Within r2SCAN meta-GGA, the (001) surface of β′-MoO3 (P21/c) is found to have a DFT-r2SCAN adsorption energy of atomic hydrogen of -0.76 eV.

The (001) face of Ca₃LaFe₈As₈ (P4/mmm) was studied in r2SCAN meta-GGA, where its DFT-r2SCAN adsorption energy of atomic hydrogen equals 0.65 eV, its *CO adsorption energy ΔE from r2SCAN equals -0.51 eV and its ΔE(H*) − ΔE(CO*) computed with r2SCAN equals 1.17 eV.

The (0001) face of Co₃Ir (R-3m) (slab: large) was studied in r2SCAN meta-GGA, where its DFT-r2SCAN adsorption energy of atomic hydrogen equals -0.21 eV, its DFT-r2SCAN adsorption energy of atomic sulfur equals -1.29 eV and its hydrogen adsorption energy minus sulfur adsorption energy with the r2SCAN meta-GGA functional equals 1.09 eV.

Within r2SCAN meta-GGA, the (100) surface of NiAsS (P213) (slab: large) is found to have a DFT-r2SCAN adsorption energy of atomic hydrogen of 0.02 eV, a *CO adsorption energy ΔE from r2SCAN of -0.73 eV and a ΔE(H*) − ΔE(CO*) computed with r2SCAN of 0.74 eV.